First-principles data

Crystal & Space group & System & Functional & Result \\
\hline
monoclinic TiHfMg$_{2}$Cu$_{4}$O$_{8}$ & C2 & - & the Bethe-Salpeter equation (on r2SCAN's bands) & BSE binding energy of the lowest singlet exciton 0.526 eV; first bright exciton's total oscillator strength 0.25 per nm³; lowest bright exciton oscillator strength for optimally polarised light 0.8 per nm³; singlet–triplet energy gap ΔE$_{ST}$ 65.9 meV \\
cubic AlLiK$_{2}$H$_{6}$ & Fm-3m & - & the Bethe-Salpeter equation (on r2SCAN's bands) & BSE binding energy of the lowest singlet exciton 0.578 eV; energy of the first non-dark singlet exciton relative to the lowest singlet 578 meV; singlet–triplet energy gap ΔE$_{ST}$ 220.3 meV \\
hexagonal cadmium cyanamide & P6$_{3}$/mmc & - & the Bethe-Salpeter equation (on r2SCAN's bands) & BSE binding energy of the lowest singlet exciton 0.438 eV; energy of the first non-dark singlet exciton relative to the lowest singlet 157 meV; singlet–triplet energy gap ΔE$_{ST}$ 42.2 meV \\
trigonal Y$_{2}$Sr$_{9}$O$_{12}$ & P-3m1 & - & the Bethe-Salpeter equation (on r2SCAN's bands) & BSE binding energy of the lowest singlet exciton 0.503 eV \\
trigonal Ti$_{2}$CoNdPbSrO$_{9}$ & P3c1 & - & the Bethe-Salpeter equation (on r2SCAN's bands) & BSE binding energy of the lowest singlet exciton 1.154 eV; energy of the first non-dark singlet exciton relative to the lowest singlet 1073 meV; singlet–triplet energy gap ΔE$_{ST}$ 628.6 meV \\
monoclinic Al$_{4}$Ga$_{3}$TlI$_{16}$ & P2 & gap: HSE06 & the Bethe-Salpeter equation (on r2SCAN's bands) & BSE binding energy of the lowest singlet exciton 0.622 eV; energy of the first bright exciton relative to the lowest singlet exciton 24 meV; energy of the first non-dark singlet exciton relative to the lowest singlet 23 meV; first bright exciton's total oscillator strength 0.28 per nm³; lowest bright exciton oscillator strength for optimally polarised light 0.8 per nm³; singlet–triplet energy gap ΔE$_{ST}$ 608.4 meV \\
tetragonal NiK$_{6}$C$_{8}$ & I4/mmm & - & the Bethe-Salpeter equation (on r2SCAN's bands) & BSE binding energy of the lowest singlet exciton 1.224 eV; energy of the first bright exciton relative to the lowest singlet exciton 0.000 meV; energy of the first non-dark singlet exciton relative to the lowest singlet 0.000 meV; first bright exciton's total oscillator strength 0.20 per nm³; lowest bright exciton oscillator strength for optimally polarised light 0.6 per nm³; singlet–triplet energy gap ΔE$_{ST}$ 361.0 meV \\
monoclinic SnTi$_{2}$Ca$_{2}$O$_{8}$ & C2/m & gap: G0W0 & the Bethe-Salpeter equation (on r2SCAN's bands) & BSE binding energy of the lowest singlet exciton 1.298 eV; energy of the first bright exciton relative to the lowest singlet exciton 151 meV; energy of the first non-dark singlet exciton relative to the lowest singlet 19 meV; first bright exciton's total oscillator strength 0.44 per nm³; lowest bright exciton oscillator strength for optimally polarised light 1.3 per nm³; singlet–triplet energy gap ΔE$_{ST}$ 81.5 meV \\
triclinic BC$_{20}$BrF$_{14}$ & P-1 & - & the Bethe-Salpeter equation (on r2SCAN's bands) & BSE binding energy of the lowest singlet exciton 1.636 eV; singlet–triplet energy gap ΔE$_{ST}$ 766.7 meV; lowest bright exciton oscillator strength for optimally polarised light 0.5 per nm³; first bright exciton's total oscillator strength 0.15 per nm³; energy of the first non-dark singlet exciton relative to the lowest singlet 0.000 meV; energy of the first bright exciton relative to the lowest singlet exciton 0.000 meV \\
cubic Na$_{6}$O$_{5}$PCl & F-43m & - & the Bethe-Salpeter equation (on r2SCAN's bands) & BSE binding energy of the lowest singlet exciton 1.047 eV; singlet–triplet energy gap ΔE$_{ST}$ 154.0 meV; lowest bright exciton oscillator strength for optimally polarised light 1.1 per nm³; first bright exciton's total oscillator strength 1.09 per nm³; energy of the first non-dark singlet exciton relative to the lowest singlet 0.000 meV; energy of the first bright exciton relative to the lowest singlet exciton 0.000 meV \\
monoclinic AlNdBa$_{2}$O$_{5}$ & P2$_{1}$ & - & the Bethe-Salpeter equation (on r2SCAN's bands) & BSE binding energy of the lowest singlet exciton 0.725 eV; singlet–triplet energy gap ΔE$_{ST}$ 68.2 meV; lowest bright exciton oscillator strength for optimally polarised light 0.4 per nm³; first bright exciton's total oscillator strength 0.14 per nm³; energy of the first non-dark singlet exciton relative to the lowest singlet 0.000 meV; energy of the first bright exciton relative to the lowest singlet exciton 145 meV \\
triclinic Al$_{3}$AuFe$_{3}$Cs$_{4}$H$_{18}$ & P-1 & - & the Bethe-Salpeter equation (on r2SCAN's bands) & BSE binding energy of the lowest singlet exciton 1.517 eV; energy of the first non-dark singlet exciton relative to the lowest singlet 1147 meV; singlet–triplet energy gap ΔE$_{ST}$ 459.8 meV \\
NaAcS2 & I41/amd & - & the Bethe-Salpeter equation (on r2SCAN's bands) & BSE binding energy of the lowest singlet exciton 0.388 eV; energy of the first bright exciton relative to the lowest singlet exciton 0.000 meV; energy of the first non-dark singlet exciton relative to the lowest singlet 0.000 meV; first bright exciton's total oscillator strength 0.22 per nm³; lowest bright exciton oscillator strength for optimally polarised light 0.7 per nm³ \\
hexagonal thallium(I) hexafluorophosphate & P6$_{3}$/mmc & - & the Bethe-Salpeter equation (on r2SCAN's bands) & BSE binding energy of the lowest singlet exciton 1.724 eV; singlet–triplet energy gap ΔE$_{ST}$ 2017.9 meV; lowest bright exciton oscillator strength for optimally polarised light 18.5 per nm³; first bright exciton's total oscillator strength 6.18 per nm³; energy of the first non-dark singlet exciton relative to the lowest singlet 0.000 meV; energy of the first bright exciton relative to the lowest singlet exciton 0.000 meV \\
K$_{3}$Lu(AsO$_{4}$)$_{2}$ & P$\bar{3}$m1 & - & the Bethe-Salpeter equation (on r2SCAN's bands) & BSE binding energy of the lowest singlet exciton 1.294 eV; singlet–triplet energy gap ΔE$_{ST}$ 450.0 meV; lowest bright exciton oscillator strength for optimally polarised light 1.1 per nm³; first bright exciton's total oscillator strength 0.71 per nm³; energy of the first non-dark singlet exciton relative to the lowest singlet 0.000 meV; energy of the first bright exciton relative to the lowest singlet exciton 0.000 meV \\
KTb2AgSe4 & Cmcm & - & the Bethe-Salpeter equation (on r2SCAN's bands) & BSE binding energy of the lowest singlet exciton 0.229 eV; singlet–triplet energy gap ΔE$_{ST}$ 4.2 meV; energy of the first non-dark singlet exciton relative to the lowest singlet 23 meV \\
rhombohedral DyCsS$_{2}$ & R-3m & - & the Bethe-Salpeter equation (on r2SCAN's bands) & BSE binding energy of the lowest singlet exciton 0.348 eV; singlet–triplet energy gap ΔE$_{ST}$ 93.7 meV; lowest bright exciton oscillator strength for optimally polarised light 0.6 per nm³; first bright exciton's total oscillator strength 0.40 per nm³; energy of the first non-dark singlet exciton relative to the lowest singlet 0.000 meV; energy of the first bright exciton relative to the lowest singlet exciton 0.000 meV \\
monoclinic zirconium molybdate & C2/m & - & the Bethe-Salpeter equation (on r2SCAN's bands) & BSE binding energy of the lowest singlet exciton 1.076 eV; singlet–triplet energy gap ΔE$_{ST}$ 435.3 meV; lowest bright exciton oscillator strength for optimally polarised light 0.8 per nm³; first bright exciton's total oscillator strength 0.26 per nm³; energy of the first non-dark singlet exciton relative to the lowest singlet 0.000 meV; energy of the first bright exciton relative to the lowest singlet exciton 118 meV \\
epsilon-molybdenum(VI) oxide & - & - & the Bethe-Salpeter equation (on r2SCAN's bands) & BSE binding energy of the lowest singlet exciton 1.040 eV; singlet–triplet energy gap ΔE$_{ST}$ 250.4 meV; lowest bright exciton oscillator strength for optimally polarised light 0.4 per nm³; first bright exciton's total oscillator strength 0.12 per nm³; energy of the first non-dark singlet exciton relative to the lowest singlet 0.000 meV; energy of the first bright exciton relative to the lowest singlet exciton 0.000 meV \\
tetragonal K$_{2}$N$_{4}$O$_{3}$ & P-42$_{1}$m & - & the Bethe-Salpeter equation (on r2SCAN's bands) & BSE binding energy of the lowest singlet exciton 2.975 eV; energy of the first bright exciton relative to the lowest singlet exciton 1973 meV; energy of the first non-dark singlet exciton relative to the lowest singlet 1973 meV; first bright exciton's total oscillator strength 0.73 per nm³; lowest bright exciton oscillator strength for optimally polarised light 2.2 per nm³; singlet–triplet energy gap ΔE$_{ST}$ 410.6 meV \\
cubic RbCsGeCl$_{6}$ & F-43m & - & the Bethe-Salpeter equation (on r2SCAN's bands) & BSE binding energy of the lowest singlet exciton 1.281 eV; energy of the first bright exciton relative to the lowest singlet exciton 589 meV; energy of the first non-dark singlet exciton relative to the lowest singlet 589 meV; first bright exciton's total oscillator strength 0.67 per nm³; lowest bright exciton oscillator strength for optimally polarised light 0.7 per nm³; singlet–triplet energy gap ΔE$_{ST}$ 234.2 meV \\